DFT results

Within PBEsol + Boltzmann transport with a constant relaxation time, ZrPtGa in P-62c (r2SCAN structure) (remark: the same calculation in r2SCAN missed its lab check on Hall coefficients for a constant mean free path; so anisotropic that a polycrystal's value can lie far from the mean) is found to have an ordinary weak-field Hall coefficient at 295 K (negative if electron-like) (field along a) of -9.52 ×10⁻¹⁰ m³/C, an ordinary weak-field Hall coefficient at 295 K (negative if electron-like) (field along c) of 0.724 ×10⁻¹⁰ m³/C and an ordinary weak-field Hall coefficient at 295 K (negative if electron-like) (averaged over directions) of -6.10 ×10⁻¹⁰ m³/C.

Within HSE06 on r²SCAN geometries, an O atom (bonded to 3 In and 1 Ga at 1.88 to 2.32 Å) in amorphous InGaZnO4 quenched at 270 K/ps (pristine, quenched model 8) (remark: such values missed their lab check; a learned potential made the glass; the sign means little, as η is near 1) is found to have a quadrupole coupling C_Q of ¹⁷O of 2.08 MHz.

gaseous SiH(OMe)2 (name: hydridodimethoxosilicon) was studied in ωB97X-D3(BJ), where its lowest Hirshfeld spin population on one methoxo ligand equals 0.10 and its highest Hirshfeld spin population on one methoxo ligand equals 0.11.

Within hybrid DFT (HSE06), a copper substitutional on tin (CuSn) in rutile SnO2 (most favourable atomic arrangement for each defect charge) (remark: the spin is unsure; the supercell may bias an open shell's anisotropy; not checked against measurements) is found to have a transition level above the valence band top at a hydrostatic volume change of -1.5% (0/-1) of 0.746 eV, a transition level above the valence band top at a hydrostatic volume change of +1.5% (0/-1) of 0.761 eV, a transition level above the valence band top at -2% biaxial strain in the (001) plane (0/-1) of 0.784 eV, a transition level above the valence band top at +2% biaxial strain in the (001) plane (0/-1) of 0.731 eV, a transition level above the valence band top at -1% strain under uniaxial stress along [100] (0/-1) of 0.759 eV and a transition level above the valence band top at +1% strain under uniaxial stress along [100] (0/-1) of 0.753 eV.

gaseous CuCl(PMe3) (name: chloro(trimethylphosphine)copper) was studied in binary-encounter-Bethe (BEB) theory on Hartree-Fock orbitals with an ωB97M-V threshold (remark: not checked against measurements; its ionization threshold is unsure; Hartree-Fock's electronic state may differ from DFT's), where its electron-impact ionization rate coefficient (Maxwellian electrons, kT = 2 eV) equals 6e-16 m³/s, its electron-impact ionization rate coefficient (Maxwellian electrons, kT = 3 eV) equals 4e-15 m³/s, its electron-impact ionization rate coefficient (Maxwellian electrons, kT = 5 eV) equals 2.3e-14 m³/s and its electron-impact ionization rate coefficient (Maxwellian electrons, kT = 10 eV) equals 1.2e-13 m³/s.

Within transition-state theory on optB88-vdW//r²SCAN+rVV10, the reaction MoCp2H2 → MoH(C5H5)2* + H* (MoCp2H2 = bis(cyclopentadienyl)dihydridomolybdenum) on a-TiO2 (4.1 OH/nm²) (surface cell area 1.46 nm², p = 10 Pa) (remark: r2SCAN+rVV10 missed its lab check on sticking probabilities; one patch of a glass that a learned potential made; with estimated vibrations) is found to have a log10 of the rate constant of the reaction from the adsorbed state in s⁻¹ (250 °C) of -3.5.

Within rev-vdW-DF2, an adlayer of Cp on Al-terminated γ-TiAl(110) (supercell area of 1.83 nm²) (remark: not checked against measurements; the surface itself rearranges; at best metastable in rev-vdW-DF2; a forced packing, past saturation) is found to have a mean formation energy per adsorbate (5.5 per nm², against CH4(g) and H2(g)) of 6.22 eV.

the reaction 1/2 [NiCl2]2(g) + Si3H8(g) → NiSi2(s) + SiCl2(g) + 4 H2(g) was studied in rev-vdW-DF2 (remark: this method missed its lab check, putting depositions too far uphill), where its electronic reaction energy equals -2.68 eV, its reaction free energy with each gas at 1 bar (200 °C) equals -4.47 eV, its reaction free energy with each gas at 1 bar (300 °C) equals -4.80 eV and its reaction free energy with each gas at 1 bar (400 °C) equals -5.13 eV.

Within rev-vdW-DF2, an adlayer of CH on Al/Co-terminated CoAl(110) (0.91 nm² cell) (remark: the program warned about an electronic state) is found to have a work function (6.6 per nm²) of 4.09 eV, a mean Bader charge per adsorbate (6.6 per nm²) of -0.99 e, a work function (8.8 per nm²) of 3.77 eV, a mean Bader charge per adsorbate (8.8 per nm²) of -0.97 e and a work function (11.0 per nm²) of 4.05 eV.

Within r²SCAN-D4//ωB97X-D3(BJ), the gas-phase dissociative electron attachment e⁻ + Si(iBu)F3 → SiF3 + iBu⁻ (remark: not checked against measurements) is found to have a thermochemical threshold energy at 0 K of 3.98 eV.

cubic AlLa3 in #221 (crystal structure from r2SCAN) was studied in DFT (PBEsol) (remark: the lattice has imaginary phonons at 295 K in one or more functionals), where its ballistic conductance per area (across the (001) plane) equals 0.620 ×10¹⁵ S/m², its ballistic conductance per area (across the (110) plane) equals 0.639 ×10¹⁵ S/m² and its ballistic conductance per area (across the (111) plane) equals 0.656 ×10¹⁵ S/m².

Within HSE06-D3(BJ)//r²SCAN+rVV10 with a ωB97M-V cluster correction, the reaction H(g) + Br* → HBr(g) (abstraction by a radical) at a surface Ge atom on (111) face of germanium capped with bromine atoms (1.25 nm² supercell) (remark: not checked against measurements) is found to have an adsorption energy before reaction (negative if bound) of 0.03 eV, a reaction energy (from the separated reactants to the separated products) of -0.74 eV, a reaction energy (from the separated reactants to the adsorbed products, before desorption) of -1.12 eV and a desorption energy of the gaseous product of 0.38 eV.

Within PBEsol + Boltzmann transport, C54 TiGe2 in Fddd (with a the shortest axis and c the longest) (remark: the same calculation in r2SCAN missed its lab check) is found to have a phonon-limited resistivity at 673 K (along a) of 29.7 μΩ cm, a phonon-limited resistivity at 673 K (along b) of 34.7 μΩ cm, a phonon-limited resistivity at 673 K (along c) of 31.7 μΩ cm and a phonon-limited resistivity at 673 K (averaged over directions) of 31.9 μΩ cm.

The reaction SiMe2(nBu)(NMe2) → C8H20NSi* + H* (by C-H scission; SiMe2(nBu)(NMe2) = butyl(dimethylamino)dimethylsilane) on clean Cu(111) surface (surface cell area 1.48 nm², p = 10 Pa) was studied in transition-state theory on optB88-vdW//r²SCAN+rVV10 (remark: r2SCAN+rVV10 missed its lab check on sticking probabilities; a lower path may exist), where its Arrhenius activation energy of the reaction from the adsorbed state (250 °C) equals 1.25 eV, its log10 of the rate constant of the reaction from the adsorbed state in s⁻¹ (250 °C) equals -0.1, its log10 of the reverse rate constant in s⁻¹ (250 °C) equals 6.2 and its log10 of the reaction probability per collision (250 °C) equals -8.8.

the reaction SnCl4(NH3)(g) + e⁻ → SnCl3(NH3)⁺(g) + Cl(g) + 2e⁻ was studied in PBE0-D3(BJ)//ωB97X-D3(BJ) (remark: not checked against measurements), where its thermochemical threshold energy at 0 K equals 10.37 eV.

perovskite-type SrTiO3 in which barium replaces 3 of the strontium atoms in 4 formula units (lowest arrangement found, (001) film clamped to the lattice of SrVO3, space group P4mm) was studied in r²SCAN+rVV10 (remark: not checked against measurements; functionals give different forms of the perovskite cell; for one orientation of the dopants), where its effective coordination number of Sr equals 10.6, its largest displacement of Sr from its ideal site equals 0.29 Å, its mean bond length of Ti equals 1.899 Å, its shortest bond of Ti equals 1.802 Å, its effective coordination number of Ti equals 5 and its largest displacement of Ti from its ideal site equals 0.32 Å.

A Ga atom (neighbours O at 1.84, 1.86 and 1.92 Å; nearest metal In at 3.00 Å; 1.65 Å from the defect) with the most spin in its sphere at an O vacancy (charge +1; the missing O was bonded to 1 In, 1 Ga and 1 Zn; nearest metals Ga at 1.6 Å, In at 2.3 Å, Zn at 2.6 Å, Ga at 3.4 Å and Zn at 3.5 Å) in amorphous In-Ga-Zn oxide (In:Ga:Zn = 2:1:1) was studied in LAK on r²SCAN geometries (remark: not checked against measurements; a learned potential made the glass; the isotropic part lacks core polarization; this form is never the stable one in HSE06), where its isotropic ⁶⁹Ga hyperfine coupling equals 1918 MHz, its principal ⁶⁹Ga hyperfine value (smallest in size) equals 1842 MHz, its principal ⁶⁹Ga hyperfine value (middle in size) equals 1843 MHz and its principal ⁶⁹Ga hyperfine value (largest in size) equals 2069 MHz.

the bcc Mo(110) / P63/mmc Al3Ir(11-20) junction (listed bottom to top, 9:1 surface-cell match, strain ≤ 2.8%, close-packed rows parallel) was studied in DFT (r2SCAN) (remark: an idealized interface), where its interlayer spacing (between the lower Mo and the upper Al3Ir) equals 2.24 Å, its shortest Mo-Al distance (between the lower Mo and the upper Al3Ir) equals 2.60 Å and its shortest Mo-Ir distance (between the lower Mo and the upper Al3Ir) equals 2.77 Å.

the gas-phase bond fission of PO2Cl yielding POCl + O was studied in CCSD(T)//ωB97X-D3(BJ) (remark: not checked against measurements), where its bond dissociation energy at 0 K equals 4.84 eV.

Within ωB97M(2) with measured sublimation enthalpies and rev-vdW-DF2's formation energy of the solid, the reaction WOF4(g) + 5 SiH4(g) → WSi2(s) + 2 SiF2(g) + SiO(g) + 10 H2(g) (remark: the same calculation in ωB97M-V missed its lab check) is found to have a reaction enthalpy at 298 K of -0.45 eV.

A Zn atom (bonded to 4 O; 3.92 Å from the defect) at interstitial H (charge -1; as a hydroxyl; nearest metals Zn at 2.4 Å, In at 2.5 Å, In at 2.6 Å, In at 2.9 Å and In at 3.1 Å) in amorphous In-Ga-Zn-O (In:Ga:Zn = 5:1:3) was studied in DFT (r2SCAN) (remark: not checked against measurements; a learned potential made the glass; it may ionize in a larger cell; metals trap two of the electrons, and in HSE06 such forms are almost never as stable as charge +1; includes a lasting rearrangement of the glass; without the cell's charged background, about 0.2 eV higher per unit of positive charge; with the core hole its sign may differ), where its initial-state Zn 1s binding-energy shift (relative to its element's mean in the defect-free film) equals -0.09 eV and its initial-state Zn 1s binding-energy shift (relative to the same atom without the defect) equals -0.12 eV.

The etch step *Al + *OH + HBr(g) → *Al-Br + H2O(g) (HBr turning OH into H2O) on AlN(0001) with 3 OH + 1 H2O per four top-layer Al atoms, one on each (cell area 1.00 nm²) was studied in r²SCAN+rVV10 (remark: one edge is a state of the slab's back; other bonds change too; the polar slab has an unscreened field; the surface is metastable, as it has a lower form), where its highest occupied level of the slab (after the step, with any gaseous product gone, relative to vacuum) equals -6.88 eV and its lowest unoccupied level of the slab (after the step, with any gaseous product gone, relative to vacuum) equals -3.66 eV.

Within PBEsol on r²SCAN+rVV10 geometries, the Sr3Ti2O7 member of the Ruddlesden-Popper homologous series ((001) film, -0.5% epitaxial strain, I4/mmm phase, ideal RP cell axes, a ≤ b) (remark: not checked against measurements) is found to have a mean Born effective charge of O along a of -3.09 e, a mean Born effective charge of O along b of -3.09 e and a mean Born effective charge of O along c of -2.80 e.

Within hybrid DFT (HSE06), interstitial Ga in 4H-SiC in P63mc (in the lowest form on its migration path) (remark: a rival form or path lies close; not checked against measurements) is found to have a lowest principal value of the elastic dipole (positive if it expands the crystal) (charge +1, Fermi level at the valence band top) of 19.0 eV, a middle principal value of the elastic dipole (positive if it expands the crystal) (charge +1, Fermi level at the valence band top) of 19.7 eV and a highest principal value of the elastic dipole (positive if it expands the crystal) (charge +1, Fermi level at the valence band top) of 26.2 eV.

gaseous RuOCl2 (name: dichlorooxoruthenium) was studied in ωB97M-V without VV10//ωB97X-D3(BJ) (remark: a ground state's spin is unsure), where its dipole moment equals 1.13 D.

tetragonal (P42/nmc) ZrO2 with Si on 9.38% of the cation sites (stress-free, one quasi-random Zr29Si3O64 cell) was studied in hybrid DFT (HSE06) (remark: not checked against measurements; the tetragonal cell is distorted, and is tetragonal only on average), where its theoretical band gap (counting any defect levels) equals 5.8 eV.

Within r²SCAN+rVV10, Pbcn-phase HfO2 with Al and Nb substituting 12.5% and 12.5% of the cations, respectively (unstressed, disorder represented by a single Hf24Al4Nb4O64 quasirandom cell) is found to have an effective coordination number of O of 2.8 and a mean bond length of O of 2.040 Å.

The reaction Zr* + 4 F* + 3 Hhfac(g) → Zr vacancy + ZrF(hfac)3(g) + 3 HF(g) at a top Zr atom (originally bonded to 6 F) on β-ZrF4(-111) slab (1.80 nm² supercell) was studied in r²SCAN+rVV10 (remark: this method missed its lab check on which materials etch), where its overall reaction energy per atom removed equals 2.23 eV.

Within r²SCAN+rVV10, the reaction O-Hf(C5H5)(NMe2)2* + O3 → O-Hf(C5H5)(NMe2)(NMeCH2-OOOH)* (oxidant's insertion; following O-H* + HfCp(NMe2)3 → O-Hf(C5H5)(NMe2)2* + HNMe2; the grafted Hf is bonded to one O of the surface) on low-cristobalite SiO2(101) with 4.9 single silanol groups per square nanometre (1.63 nm² supercell) (remark: not checked against measurements) is found to have a reaction energy (from the separated reactants to the product) of -2.72 eV.

Within rev-vdW-DF2//PBE0-D3(BJ), the gas-phase reaction SiCl3OCH(CH2N(CH3)2)(CH3) → CH3CHCHN(CH3)CH3 + SiCl3OH (remark: the same calculation in ωB97M-V missed its lab check on main-group barriers) is found to have an activation enthalpy at 298 K (one step) of 196.2 kJ/mol.

the gas-phase ligand exchange NbH3Cp2 + SiH3N(CH3)2 → NbH2(N(CH3)2)Cp2 + SiH4 was studied in transition-state theory with Eckart tunneling on ωB97M-V//ωB97X-D3(BJ) (remark: not checked against measurements), where its log10 of the reaction probability per collision (100 °C, high-pressure limit) equals -29.0, its log10 of the reaction probability per collision (200 °C, high-pressure limit) equals -24.5, its log10 of the reaction probability per collision (300 °C, high-pressure limit) equals -21.4 and its log10 of the reaction probability per collision (400 °C, high-pressure limit) equals -19.3.

Within LAK on r²SCAN geometries, a Ga atom (bonded to 4 O at 1.82 to 1.87 Å) in amorphous In-Ga-Zn-O (In:Ga:Zn = 2:2:1) (pristine, quenched model 3) (remark: such values missed their lab check; a learned potential made the glass) is found to have a quadrupole coupling C_Q of ⁷¹Ga of -12.4 MHz.